| compound | theory | remark | ideal work of separation (W_sep) [J m⁻²] |
|---|---|---|---|
| Fe3Al(110) [Fm-3m]/CoAl2O4(110) [Fd-3m] junction | r2SCAN+rVV10 | this method failed a lab check: work of separation | 1.77 |
| Ru4Si3(001) [Pnma]/GaGeTe(0001) [R-3m] junction | r2SCAN+rVV10 | this method failed a lab check: work of separation | 0.777 |